{"compound": "hexagonal La2O3", "space_group": "P-3m1", "system": "interstitial Cl", "method": "r2SCAN meta-GGA", "remark": "this charge state isn't settled", "closest chlorine–oxygen distance, charge state -1 [Å]": 2.67}